the transition state of the gas-phase reaction Al(CH3CH(CH3)O)(CH3)2 + Si(NH2)4 → Al(NHSi(NH2)3)(CH3CH(CH3)O)(CH3) + CH4, singlet path; second reactant: a molecular model of an amino group; surface modeled: silicon nitride by ωB97X-D3(BJ) → Al-C distance (breaking bond) 2.13 Å, Al-C Mayer bond order (breaking bond) 0.64, H-N distance (breaking bond) 1.35 Å, H-N Mayer bond order (breaking bond) 0.33, Al-N distance (forming bond) 1.91 Å, Al-N Mayer bond order (forming bond) 0.72
CF4-adsorbed α-cristobalite SiO2 (101) surface, 4.9 single silanol groups/nm², intact molecule, surface coverage 0.61 nm^-2 by r2SCAN+rVV10 → net Bader charge on the adsorbate -0.02 e, vacuum level shift on adsorption -0.01 eV
RuF5* → RuF4* + F* on Ru(0001) by RPBE//rev-vdW-DF2 (remark: this method puts whole depositions too far uphill) → reaction energy (each species adsorbed separately) -0.24 eV
F_O defect in a-In-Ga-Zn-O with a cation ratio of In:Ga:Zn = 4:2:3, original O-site coordination: 1 Zn + 3 In at 1.94, 2.12, 2.24 and 2.28 Å, respectively by DD-PBE0 (remark: a learned potential made the glass; not checked against measurements; one site in one model) → transition level below conduction band (+1/-1) -0.10 eV
tetragonal (P42/nmc) ZrO2 with Y on 12.5% of the cation sites and compensating vacancies on 3.12% of the O sites, with the dopants clustered on neighbouring sites, stress-free, Zr28Y4O62 cell by LDA → shortest edge of the pseudocubic cell 5.064 Å, middle edge of the pseudocubic cell 5.066 Å, longest edge of the pseudocubic cell 5.092 Å
α-Ti, vanadium on a lattice site by RPBE → local moment on the solute 0.5 μB, change in the total moment from the defect 0.5 μB
wurtzite GaN with Zn on 16.7% of the cation sites and Ti on 16.7% of the cation sites, (0001) film at -2% biaxial strain, one quasi-random Ga32Zn8Ti8N48 cell by r²SCAN (remark: the same calculation in r2SCAN+rVV10 missed its lab check) → optical permittivity perpendicular to c 6.09, optical permittivity along c 6.40
bixbyite In2O3 (Ia-3), vacancy of O next to interstitial H, net spin 1 μB at charge +2 and 0 μB at charge +1, in a metastable form at charge +1 by HSE (remark: one charge is never the lowest (negative U); the pair isn't bound at some charges; from an extrapolated curve; such values missed their lab check) → relaxation energy (charge +1, from the geometry of charge +2) 0.40 eV, Huang Rhys factor (charge +1, from the geometry of charge +2) 16
gaseous [MoH5]2 by ωB97M-V//PBE0-D3(BJ) → ground-state spin multiplicity 1
rutile GeO2 (P42/mnm), vacancy of Ge, charge 0, spin 1, about Cs symmetry, nucleus: O with 3 Ge at 1.83 to 1.90 Å, 4.49 Å from the atom with the most spin, mean of 2 alike by r2SCAN on HSE06 geometries (remark: a lower, rearranged state exists; the state is in doubt; the ground state is unsure; in a test radical the isotropic part was over 25% off the all-electron value) → isotropic ¹⁷O hyperfine coupling a -3.64 MHz, axial ¹⁷O hyperfine coupling b (A∥ = a + 2b) -1.04 MHz
low-density amorphous InGaZnO4 (5.53 g/cm³), O atom (of those within 4 Å) whose 1s level changes most at an O vacancy (charge 0) by r2SCAN with half a core hole (remark: such values missed their lab check; a learned potential made the glass; some sites may ionize in a larger cell; some sites include a lasting rearrangement of the glass) → centroid of the O K-edge absorption (over 528 to 548 eV, with 1 eV broadening, calibrated to ZnO's measured peak, mean over 16 sites) 538.85 eV, centroid of the O K-edge absorption (over 528 to 548 eV, with 1 eV broadening, calibrated to ZnO's measured peak, lowest of 16 sites) 538.36 eV, centroid of the O K-edge absorption (over 528 to 548 eV, with 1 eV broadening, calibrated to ZnO's measured peak, highest of 16 sites) 539.46 eV, scatter (1σ) of the centroid of the O K-edge absorption (over 16 sites) 0.30 eV, centroid of the O K-edge absorption (over 528 to 548 eV, with 1 eV broadening, calibrated to ZnO's measured peak, mean over the 3 sites where it's bonded to 2 Ga and 1 Zn) 539.12 eV, centroid of the O K-edge absorption (over 528 to 548 eV, with 1 eV broadening, calibrated to ZnO's measured peak, mean over the 5 sites where it's bonded to 1 In, 1 Ga and 1 Zn) 538.87 eV
NiAl (Pm-3m), interstitial Al by RPBE + defect scattering theory (remark: not checked against measurements; a host atom left its site as it relaxed; may depend on the cell's size) → residual resistivity in the dilute limit 10.9 μΩ cm per at.%